First-principles data

B2 CoGa (#221), at a pressure of 5 GPa by r2SCAN meta-GGA => cell parameter a 2.822 Å, calculated density 9.507 g cm⁻³, mean nearest-neighbour (NN) spacing 2.444 Å, shortest center-to-vertex distance in the Ga coordination polyhedron 2.444 Å, distance from Ga to its farthest first-shell neighbor 2.444 Å, relative volume variation -2.317 % [experiment: CoGa (CsCl (B2) type, Pm-3m) at ambient pressure: a = 2.87 Å]
H8As2ClF (#216) by WC => calculated Eg (direct) 4.743 eV
Ta3B4 (Immm) by BEEF-vdW => density of states within about 0.2 eV of the Fermi energy 0.271 states/eV per atom
zirconium(IV) selenide (ZrSe2) (#166) by r2SCAN+D3(BJ) => atomic volume 26.2 Å^3/atom